First-principles data

HSE06-D3(BJ)//r²SCAN+rVV10 predicts that the etch step Cl2(g) → Cl (on a further Si) + Cl (on the site's neighbour Si), with the surface's Si-Si parted, and Si-H formed (the first reaction of Cl2 near the Si-Si back bond of (*GeH)(*Si)2SiH) on H-covered Si₀.₅Ge₀.₅(100) surface (2×1, 1 H on each dimer atom) (near the site: one Si that starts bonded to Si at 2.35, Ge at 2.38, Ge at 2.40 and Ge at 2.41 Å, 1.22 nm² cell) (remark: its k-points omit Γ, so the gap may be too wide; one random arrangement of the alloy) has a calculated gap between the highest occupied and lowest unoccupied levels of the thin slab before reaction, including surface states of 2.07 eV, an energy of the highest occupied state of the initial slab, referenced to vacuum of -5.26 eV, a lowest unoccupied level of the slab relative to the vacuum level before reaction of -3.19 eV and a calculated Eg of the thin slab with adsorbed products, surface states included of 1.57 eV.

r²SCAN+rVV10 gives the etch step *GaCl + HCl(g) → *GaCl-Cl + H (on 1 Sb) (HCl splitting its H-Cl bond; once the site has reacted with 1 HCl) on bare GaSb(110) (1.58 nm² cell) (remark: its k-points omit Γ, so the gap may be too wide) a calculated gap between the highest occupied and lowest unoccupied levels of the thin slab before reaction, including surface states of 1.32 eV.

r²SCAN+rVV10 gives the reaction TiCl4 → TiCl3* + Cl* (dissociative adsorption) on bare ZrO₂(1̄11) (monoclinic) (1.33 nm² supercell) a calculated gap between the highest occupied and lowest unoccupied levels of the unreacted thin slab (surface states included) of 4.16 eV, a calculated gap between the highest occupied and lowest unoccupied levels of the thin slab at the transition state (surface states included) of 2.52 eV and a calculated thin-slab Eg including surface states in the adsorbed-product state of 2.72 eV.

HSE06-D3(BJ)//r²SCAN+rVV10 gives the reaction N-SiHCl2* + H → N-SiCl2* + H2 (hydrogen abstraction by a radical; following N-H* + SiHCl3 → N-SiHCl2* + HCl; the grafted Si is bonded to one NH of the surface) on β-phase Si₃N₄(0001) at coverages of 6.0 NH₂ nm⁻² and 6.0 NH nm⁻² (1.50 nm² supercell) a calculated gap between the highest occupied and lowest unoccupied levels of the unreacted thin slab (surface states included) of 4.51 eV, an energy of the slab's highest occupied state with respect to vacuum prior to reaction of -5.45 eV, a slab LUMO energy relative to vacuum before the reaction step of -0.94 eV, a calculated band gap of the thin slab after the reaction step (surface states included, any gas-phase product removed) of 2.59 eV, a vacuum-referenced highest occupied level of the reacted slab once any volatile product has desorbed of -5.51 eV and a slab LUMO energy relative to vacuum after the reaction step (any gaseous product removed) of -2.92 eV.

HSE06-D3(BJ)//r²SCAN+rVV10 predicts that the reaction O-H* + O-Ga(OH)2* → (O)2Ga(OH)* + H2O (condensation; following O-H* + GaMe3 → O-GaMe2* + CH4 and then O-GaMe2* + H2O → O-GaMe(OH)* + CH4 and then O-GaMe(OH)* + H2O → O-Ga(OH)2* + CH4; the grafted Ga is bonded to one O and one OH of the surface) on a-SiO₂ slab with a surface OH concentration of 4.1 per nm² (1.45 nm² supercell) (remark: one patch of a glass that a learned potential made) has a calculated gap between the highest occupied and lowest unoccupied levels of the unreacted thin slab (surface states included) of 7.00 eV, an energy of the slab's highest occupied state with respect to vacuum prior to reaction of -8.57 eV, a slab LUMO energy relative to vacuum before the reaction step of -1.56 eV, a calculated gap between the highest occupied and lowest unoccupied levels of the thin slab at the transition state (surface states included) of 7.27 eV, a calculated band gap of the thin slab after the reaction step (surface states included, any gas-phase product removed) of 7.04 eV and a vacuum-referenced highest occupied level of the reacted slab once any volatile product has desorbed of -8.97 eV.

HSE06-D3(BJ)//r²SCAN+rVV10 gives the etch step *GaF + HF(g) → *GaF-F + H (on 1 O), where F is shared with Ga (HF splitting its H-F bond; once the site has reacted with 1 HF) on bare β-Ga2O3(010) (1.37 nm² cell) (remark: the molecule first splits at other atoms; the saddle covers only a later part of the step; the surface is metastable, as it has a lower form) a calculated gap between the highest occupied and lowest unoccupied levels of the thin slab at the TS, including surface states of 3.04 eV.

HSE06-D3(BJ)//r²SCAN+rVV10 predicts that the etch step (*Si)(*SiF)SiF2 + HCl(g) → (*Si)SiClF2 + *SiHF (HCl breaking the Si-Si chain bond; once the site has reacted with 1 F2) on Si(110), with one F on each top Si atom (1.25 nm² cell) (remark: its k-points omit Γ, so the gap may be too wide) has a calculated gap between the highest occupied and lowest unoccupied levels of the thin slab before reaction, including surface states of 2.45 eV, an energy of the highest occupied state of the initial slab, referenced to vacuum of -7.45 eV, a lowest unoccupied level of the slab relative to the vacuum level before reaction of -4.99 eV, a calculated gap between the highest occupied and lowest unoccupied levels of the thin slab at the TS, including surface states of 2.43 eV and a calculated Eg of the thin slab with adsorbed products, surface states included of 2.44 eV.

r²SCAN+rVV10 gives the reaction NH2* → NH* + H* (decomposition of an adsorbed fragment; the group's H moves to a surface C atom that is two bonds from its site) at two neighbouring top atoms (C-NH2 and bare C) on otherwise hydrogen-terminated diamond (111) (0.88 nm² supercell) (remark: its k-points omit Γ, so the gap may be too wide) a calculated gap between the highest occupied and lowest unoccupied levels of the unreacted thin slab (surface states included) of 2.14 eV, a calculated gap between the highest occupied and lowest unoccupied levels of the thin slab at the transition state (surface states included) of 0.91 eV and a calculated thin-slab Eg including surface states in the adsorbed-product state of 0.98 eV.

HSE06-D3(BJ)//r²SCAN+rVV10 gives the etch step CF4(g) → CF3 (on 1 Mg and 1 O) + F (on 1 Mg), with the surface's Mg-O parted (CF4 breaking its C-F bond) on adsorbate-free MgO(100) (1.41 nm² surface cell) a calculated gap between the highest occupied and lowest unoccupied levels of the thin slab before reaction, including surface states of 4.87 eV, an energy of the highest occupied state of the initial slab, referenced to vacuum of -6.11 eV, a lowest unoccupied level of the slab relative to the vacuum level before reaction of -1.24 eV, a calculated gap between the highest occupied and lowest unoccupied levels of the thin slab at the TS, including surface states of 4.64 eV and a calculated Eg of the thin slab with adsorbed products, surface states included of 4.92 eV.

HSE06-D3(BJ)//r²SCAN+rVV10 gives the reaction InMe3 → InMe2* + Me* (dissociative adsorption) on bare HfO₂(1̄11) (monoclinic) (1.31 nm² supercell) a calculated gap between the highest occupied and lowest unoccupied levels of the unreacted thin slab (surface states included) of 5.62 eV, an energy of the slab's highest occupied state with respect to vacuum prior to reaction of -7.55 eV, a slab LUMO energy relative to vacuum before the reaction step of -1.94 eV and a calculated thin-slab Eg including surface states in the adsorbed-product state of 4.25 eV.

HSE06-D3(BJ)//r²SCAN+rVV10 gives the etch step (*Ge)3GeCl + Cl2(g) → (*Ge)2GeCl2 + *GeCl (Cl2 breaking the Ge-Ge back bond) on H/Ge(111) at a coverage of one H on every top-layer Ge atom (1.25 nm² surface cell) (remark: its k-points omit Γ, so the gap may be too wide) a calculated gap between the highest occupied and lowest unoccupied levels of the thin slab before reaction, including surface states of 1.82 eV, an energy of the highest occupied state of the initial slab, referenced to vacuum of -5.17 eV and a lowest unoccupied level of the slab relative to the vacuum level before reaction of -3.35 eV.

HSE06-D3(BJ)//r²SCAN+rVV10 predicts that a neutral N atom on Si's site in H-terminated Si(001)-(2×1) under −3.0% biaxial strain (2.22 nm² supercell) (remark: includes a rearrangement of the surface; its k-points omit Γ, so the gap may be too wide) has a calculated gap of the thin slab with its surface states (with N in the fourth atomic layer (between the dimer rows)) of 1.27 eV, a highest occupied level of the slab (with N in the fourth atomic layer (between the dimer rows), relative to vacuum) of -5.06 eV, a lowest unoccupied level of the slab (with N in the fourth atomic layer (between the dimer rows), relative to vacuum) of -3.79 eV, a calculated electronic gap of the slab model including surface states, with N in the sixth atomic layer of 1.10 eV, a highest occupied level of the slab (with N in the sixth atomic layer, relative to vacuum) of -4.85 eV and a lowest unoccupied level of the slab (with N in the sixth atomic layer, relative to vacuum) of -3.75 eV.

HSE06-D3(BJ)//r²SCAN+rVV10 gives the etch step CHF3(g) → CHF2 (on 1 La and 1 O) + F (on 3 La), with the surface's La-O formed (CHF3 breaking its C-F bond) on h-La₂O₃(0001), bare (1.20 nm² surface cell) a calculated gap between the highest occupied and lowest unoccupied levels of the thin slab before reaction, including surface states of 5.38 eV, an energy of the highest occupied state of the initial slab, referenced to vacuum of -6.45 eV, a lowest unoccupied level of the slab relative to the vacuum level before reaction of -1.07 eV, a calculated gap between the highest occupied and lowest unoccupied levels of the thin slab at the TS, including surface states of 3.77 eV and a calculated Eg of the thin slab with adsorbed products, surface states included of 5.23 eV.

HSE06-D3(BJ)//r²SCAN+rVV10 gives the etch step *AsH + HBr(g) → Br (on 1 In) + *AsH-H (HBr splitting its H-Br bond; once the site has reacted with 1 HBr) on bare In0.5Ga0.5As(110) (1.46 nm² cell) (remark: its k-points omit Γ, so the gap may be too wide; the alloy is an ordered stand-in) a calculated gap between the highest occupied and lowest unoccupied levels of the thin slab before reaction, including surface states of 2.00 eV, an energy of the highest occupied state of the initial slab, referenced to vacuum of -5.78 eV, a lowest unoccupied level of the slab relative to the vacuum level before reaction of -3.78 eV, a calculated gap between the highest occupied and lowest unoccupied levels of the thin slab at the TS, including surface states of 1.94 eV and a calculated Eg of the thin slab with adsorbed products, surface states included of 1.97 eV.

HSE06-D3(BJ)//r²SCAN+rVV10 gives the etch step *Al + *OH + HCl(g) + H2O(g) → *Al-Cl + H2O(g) + H2O(g) (HCl turning OH into H2O, with H2O as the proton's relay) on AlN(101̄0) with each topmost Al capped by one OH and each topmost N by one H (0.93 nm² surface cell) (remark: the surface is metastable, as it has a lower form) a calculated gap between the highest occupied and lowest unoccupied levels of the thin slab before reaction, including surface states of 5.85 eV, an energy of the highest occupied state of the initial slab, referenced to vacuum of -7.55 eV, a lowest unoccupied level of the slab relative to the vacuum level before reaction of -1.69 eV, a calculated band gap Eg of the thin slab after reaction (surface states included, any gas-phase product removed) of 5.89 eV, a vacuum-referenced energy of the slab's highest occupied state after reaction and desorption of any volatile product of -7.88 eV and a lowest unoccupied energy level of the slab relative to vacuum after the reaction step and removal of any gaseous product of -1.99 eV.

HSE06-D3(BJ)//r²SCAN+rVV10 predicts that the etch step *Ga + *NH2 + HI(g) → *Ga-I + NH3(g) (HI turning NH2 into NH3) on GaN(10-10), with one NH2 on each top Ga and one H on each top N (0.99 nm² cell) has a calculated gap between the highest occupied and lowest unoccupied levels of the thin slab before reaction, including surface states of 3.57 eV, an energy of the highest occupied state of the initial slab, referenced to vacuum of -5.73 eV, a lowest unoccupied level of the slab relative to the vacuum level before reaction of -2.15 eV, a calculated band gap Eg of the thin slab after reaction (surface states included, any gas-phase product removed) of 3.58 eV, a vacuum-referenced energy of the slab's highest occupied state after reaction and desorption of any volatile product of -6.20 eV and a lowest unoccupied energy level of the slab relative to vacuum after the reaction step and removal of any gaseous product of -2.62 eV.